Computed values

| compound | space group | theory | interband ε2 (0.5 eV) | interband ε2 (0.75 eV) | interband ε2 (1 eV) | interband ε2 (1.25 eV) | interband ε2 (1.5 eV) | interband ε2 (2 eV) |
|---|---|---|---|---|---|---|---|---|
| ZrPSe | Immm, orthorhombic | r2SCAN | 26 | 15 | 9.4 | 6.4 | 5.3 | 6.3 |
| Sc6Ir5Ag | Immm, orthorhombic | r2SCAN | 87 | 85 | 52 | 37 | 21 | 12 |
| Ni10SnP3 | P-3m1, trigonal | r2SCAN | 88 | 66 | 45 | 32 | 26 | 17 |
| Ca2InGa7 | P-4m2, tetragonal | r2SCAN | 54 | 26 | 17 | 18 | 27 | 32 |